Calculated properties

Within DFT (r2SCAN), PbYPI2 (No. 187) is found to have an electron band mass of 1.05 m_0. ordered Mg0.25Cd0.25Zn0.5S (No. 38) (+3.6% biaxial strain parallel to (010)) was studied in DFT-PBEsol, where its electron band mass equals 0.16 m_0. Within DFT-PBEsol, a sheet of ZrPI is found to have an electron band mass of 0.57 m_0. Within DFT-PBEsol, TiSi2O6 (C222) (-1.5% biaxial strain in the (001) plane) (remark: doubtful) is found to have an electron band mass of 3.25 m_0.